| Compound | Symmetry | Case | Theory | Remark | Result |
|---|---|---|---|---|---|
| NbSnO4 | R-3m | - | SevenNet-l3i5 (machine-learned potential) | - | lowest optical phonon at the zone centre (negative if imaginary) 50.54 cm⁻¹ |
| W3MoS8 | Pmm2 | -3.6% biaxial strain parallel to (010), zero out-of-plane strain | LDA | - | energy relative to the unstrained cell 47.07 meV/atom; mean in-plane stress, positive in tension -13.44 GPa |
| vanadium(II) chloride (VCl2) | C2/m | biaxially strained by -1% in the (001) plane | PET-OMat-S+D3(BJ) (machine-learned potential) | doubtful: it relaxed to a cell whose proportions differ from the given one's by over 8% | volume 20.6 Å³ per atom |
| FeAu7 | Im-3m | - | MACE-MPA-0 (machine-learned potential) | - | volume 17.8 Å³ per atom |